Calculated properties

At the DFT-HSE06 level, migration of the phosphorus interstitial in 3C-carborundum (path: the lowest for long-range travel, charge +1) (remark: a change of spin could lower the barrier; a rival form or path lies close; not checked against measurements) shows a lowest principal component of the activation elastic dipole tensor, transition state minus the orientation average of the ground state (positive if the crystal expands) of -19.6 eV, a middle principal value of the elastic dipole difference between the transition state and the orientational average of the ground state, positive for expansion of -13.9 eV and a ΔP_max, largest principal elastic dipole of the transition state after subtracting the orientation-averaged ground-state dipole (positive for dilatation of the crystal) of 7.6 eV.